Simulation summary

When a Pb atom occupying a Zn lattice site in ordered Mg0.5Zn0.5Se in P-4m2 (ordered alloy) is calculated with DD-RSH-CAM, the photoluminescence linewidth at 300 K for recombination of a conduction-band electron with the defect in charge state +1 is 0.36 eV.